Calculated properties

| Formula | Space group | System | Theory | Remark | Result |
|---|---|---|---|---|---|
| MoPt2Co | P4/mmm | - | LDA+SOC | - | net magnetization 0.52 μB per atom |
| rhombohedral In₂Al₃P₄Sb | R3m | +2% equibiaxial strain in (112̄0) | PET-OMat-S (machine-learned potential) | - | volume per atom 25.4 Å³/atom |
| Hf2MnFeRu4 | I4/mmm | - | PBEsol | without LO-TO splitting | highest phonon wavenumber at q = 0 (without LO–TO splitting) 244 cm-1 |
| orthorhombic Sc₅In₃N₈ | Pmmm | - | evGW@r²SCAN | - | theoretical lowest direct band-gap energy E_dir 1.960 eV |
| orthorhombic Rh₂CdZn₃ | Cmmm | - | HSE06 | without LO-TO splitting | highest phonon wavenumber at q = 0 (without LO–TO splitting) 216 cm-1 |
| ZrPt2SSe5 | P3m1 | +2.25% uniaxial strain along [0001], other dimensions held | rVV10 | without LO-TO splitting | highest phonon wavenumber at q = 0 (without LO–TO splitting) 290 cm-1 |
| tetragonal ScGaAl₂N₄ | P4̄2m | - | SCAN+rVV10 | - | CBM effective mass 0.31 m0 |
| rhombohedral ZnSnS₃ | R3̄ | - | r2SCAN | - | volume per atom 22.1 Å³/atom |
| rhombohedral Ti₂InN | R3̄m | in the unit cell of Hf₂InN | r2SCAN | without LO-TO splitting | highest phonon wavenumber at q = 0 (without LO–TO splitting) 510 cm-1 |
| rhombohedral Mg₃Zn₄O₇ | R3m | - | r2SCAN | - | hole effective mass (harmonic mean over directions) 0.951 m0 |
| monoclinic MoAs₂ | C2/m | shear strain of +4.5% between the [001] and [010] directions | AM05 | - | electronic density of states near the Fermi level (within about 0.2 eV) 0.350 states/eV per atom |
| trigonal Hg₄SiGe₃Te₄ | P3m1 | -1.5% equibiaxial strain in (0001) | HSE06 | - | theoretical bandgap 0.00 eV |